wurtzite ZnO with Sn on 4.17% of the cation sites and compensating vacancies on 4.17% of the cation sites, stress-free, one quasi-random Zn44Sn2O48 cell / r2SCAN+rVV10 / average QTAIM atomic charge of O: -1.28 e
O-deficient monoclinic Hf₀.₅Zr₀.₅O₂ (P21/c) with 1.56% of O sites vacant and uncompensated, εxx = εyy = -2% referred to the polar phase's (111) plane, this phase's own lowest-energy orientation, one SQS realization, Hf₁₆Zr₁₆O₆₃ / r2SCAN+rVV10 (remark: the monoclinic phase is strongly distorted) / average QTAIM atomic charge of O: -1.35 e